Computed values

HCOO* on Rh(111) at an EtCp precoverage of 1.9 nm⁻², 1.57 nm² cell | optB88-vdW//rev-vdW-DF2 (remark: the same calculation in rev-vdW-DF2 missed its lab check on clean surfaces; the clean surface's cell may differ in width) | change in adsorption energy relative to the clean surface (positive = weaker binding): -0.09 eV
AlI<sub>3</sub> on the Al/Co-terminated (110) surface of CoAl at an initial PF<sub>3</sub> coverage of 3.3 nm⁻², 0.91 nm² cell | rev-vdW-DF2 (remark: this method missed its lab check on clean surfaces; an adsorbed state may be short-lived; an adsorbate has partly split; it may split as it lands; a ligand has nearly left the adsorbed molecule) | change in adsorption energy relative to the clean surface (positive = weaker binding): 1.33 eV
RuCl2(CO)3 adsorbed on Ru(0001) precovered with 10.1 O per nm², 1.59 nm² cell | r²SCAN+rVV10//rev-vdW-DF2 (remark: the same calculation in rev-vdW-DF2 missed its lab check on clean surfaces; an adsorbed state may be short-lived; it may split as it lands; the clean surface's cell may differ in width; it binds differently on the clean surface) | change in adsorption energy relative to the clean surface (positive = weaker binding): 2.22 eV
Ti(N(CH3)2)3Cp adsorbed on Si-terminated C54-TiSi2(111) precovered with 13.2 H per nm², 1.82 nm² cell | r²SCAN+rVV10//rev-vdW-DF2 (remark: the same calculation in rev-vdW-DF2 missed its lab check on clean surfaces; the search may have missed a lower arrangement of the layer; may include a further rebuilding of the surface; it binds differently on the clean surface) | change in adsorption energy relative to the clean surface (positive = weaker binding): 0.62 eV
NiCp(NO) adsorbed on Ni/Si-terminated NiSi(111) precovered with 1.9 (Cp) per nm², 1.54 nm² cell | rev-vdW-DF2 (remark: this method missed its lab check on clean surfaces; the clean surface's cell may differ in width) | change in adsorption energy relative to the clean surface (positive = weaker binding): 0.15 eV
Ni(CH<sub>2</sub>CHCH) on the Al/Ni-terminated (110) surface of NiAl at an initial Al(CH<sub>3</sub>) coverage of 6.4 nm⁻², 0.94 nm² cell | RPBE//rev-vdW-DF2 (remark: the same calculation in rev-vdW-DF2 missed its lab check on clean surfaces; the layer rearranges into a higher form than its reference, and a lower one may exist; an adsorbed state may be short-lived; it binds differently on the clean surface) | change in adsorption energy relative to the clean surface (positive = weaker binding): 1.04 eV
adsorbed AlH(CH<sub>3</sub>)<sub>2</sub> on the Al-terminated (110) surface of Al<sub>3</sub>Ti at a preadsorbed Al coverage of 17.1 atoms nm⁻², 1.4 nm² cell | RPBE//rev-vdW-DF2 (remark: the same calculation in rev-vdW-DF2 missed its lab check on clean surfaces; an adsorbed state may be short-lived) | change in adsorption energy relative to the clean surface (positive = weaker binding): 0.16 eV
NO* on Mo(110) at an EtCp precoverage of 2.3 nm⁻², 1.75 nm² cell | r²SCAN+rVV10//rev-vdW-DF2 (remark: the same calculation in rev-vdW-DF2 missed its lab check on clean surfaces; the clean surface's cell may differ in width) | change in adsorption energy relative to the clean surface (positive = weaker binding): 0.06 eV
SiH<sub>4</sub> adsorbed on Si-terminated CoSi<sub>2</sub>(111) precovered with 2.7 cyclopentadienyl (Cp) per nm², 1.49 nm² cell | r²SCAN+rVV10//rev-vdW-DF2 (remark: the same calculation in rev-vdW-DF2 missed its lab check on clean surfaces; the search may have missed a lower arrangement of the layer; the clean surface's cell may differ in width) | change in adsorption energy relative to the clean surface (positive = weaker binding): -0.04 eV
SiH4 adsorbed on Si-terminated IrSi(011) (axes b < a < c) precovered with 2.5 CH2CHCH2 per nm², 1.57 nm² cell | rev-vdW-DF2 (remark: this method missed its lab check on clean surfaces; an adsorbed state may be short-lived) | change in adsorption energy relative to the clean surface (positive = weaker binding): 0.00 eV
atomic H adsorbed on Co/Si-terminated CoSi(100) precovered with 1.9 (EtCp) per nm², 1.56 nm² cell | rev-vdW-DF2 (remark: this method missed its lab check on clean surfaces; the clean surface's cell may differ in width) | change in adsorption energy relative to the clean surface (positive = weaker binding): -0.02 eV
Ir(C2H4)2(acac) adsorbed on Ir(211) precovered with 6.6 CH3 per nm², 1.82 nm² cell, acac: acetylacetonate | optB88-vdW//rev-vdW-DF2 (remark: the same calculation in rev-vdW-DF2 missed its lab check on clean surfaces; it may split as it lands; it binds differently on the clean surface) | change in adsorption energy relative to the clean surface (positive = weaker binding): 2.08 eV
Sc(Me-amd)Cp2 adsorbed on Al/Sc-terminated Al3Sc(111) precovered with 3.4 C2H5 per nm², 2.03 nm² cell, Me-amd: N,N'-dimethylacetamidinate | RPBE//rev-vdW-DF2 (remark: the same calculation in rev-vdW-DF2 missed its lab check on clean surfaces; it binds differently on the clean surface) | change in adsorption energy relative to the clean surface (positive = weaker binding): 0.40 eV
Si<sub>2</sub>H<sub>6</sub> adsorbed on a MnP-type RhSi(011) slab (axes b < a < c), Si-terminated and precovered with 12.6 Si per nm², 1.58 nm² cell | RPBE//rev-vdW-DF2 (remark: the same calculation in rev-vdW-DF2 missed its lab check on clean surfaces; an adsorbed state may be short-lived; the search may have missed a lower arrangement of the layer; the clean surface was searched harder than the layer; it binds differently on the clean surface) | change in adsorption energy relative to the clean surface (positive = weaker binding): 0.15 eV
SiH<sub>2</sub>I on Si-terminated tetragonal WSi<sub>2</sub>(112) with 12.9 preadsorbed O atoms per nm², 1.24 nm² cell | r²SCAN+rVV10//rev-vdW-DF2 (remark: the same calculation in rev-vdW-DF2 missed its lab check on clean surfaces; the surface itself rearranges; an adsorbed state may be short-lived; may include a further rebuilding of the surface) | change in adsorption energy relative to the clean surface (positive = weaker binding): 0.66 eV
AlH(CH<sub>3</sub>)<sub>2</sub> adsorbed on an aluminum-terminated Al<sub>3</sub>Ta(110) slab precovered with 17.2 fluorine atoms per nm², 1.4 nm² cell | RPBE//rev-vdW-DF2 (remark: the same calculation in rev-vdW-DF2 missed its lab check on clean surfaces; the surface itself rearranges; an adsorbed state may be short-lived; it may split as it lands; the layer has a lower arrangement that the search missed; may include a further rebuilding of the surface; the layer is metastable; it binds differently on the clean surface) | change in adsorption energy relative to the clean surface (positive = weaker binding): 1.20 eV
SiI3OCH3 adsorbed on Si-terminated NbSi2(10-12) precovered with 11.7 O per nm², 1.53 nm² cell | rev-vdW-DF2 (remark: this method missed its lab check on clean surfaces; the surface itself rearranges; the layer has a lower arrangement that the search missed; may include a further rebuilding of the surface; it binds differently on the clean surface) | change in adsorption energy relative to the clean surface (positive = weaker binding): 0.00 eV
Al(CH3)2 adsorbed on Al-terminated θ-CuAl2(001) precovered with 3.8 (Cp) per nm², 1.83 nm² cell | optB88-vdW//rev-vdW-DF2 (remark: the same calculation in rev-vdW-DF2 missed its lab check on clean surfaces; the surface itself rearranges; an adsorbed state may be short-lived; the search may have missed a lower arrangement of the layer; the clean surface's cell may differ in width) | change in adsorption energy relative to the clean surface (positive = weaker binding): 0.58 eV
atomic H adsorbed on Al-terminated RuAl(100) precovered with 3.1 (Cp) per nm², 1.61 nm² cell | RPBE//rev-vdW-DF2 (remark: the same calculation in rev-vdW-DF2 missed its lab check on clean surfaces; the clean surface's cell may differ in width) | change in adsorption energy relative to the clean surface (positive = weaker binding): 0.06 eV
MoCl<sub>4</sub>* on Si-terminated Mo<sub>3</sub>Si(110) precovered by N(CH<sub>3</sub>)<sub>2</sub>* at 3.7 nm⁻², 1.35 nm² cell | r²SCAN+rVV10//rev-vdW-DF2 (remark: the same calculation in rev-vdW-DF2 missed its lab check on clean surfaces; the layer rearranges into a higher form than its reference, and a lower one may exist; it may split as it lands; the search may have missed a lower arrangement of the layer) | change in adsorption energy relative to the clean surface (positive = weaker binding): 0.12 eV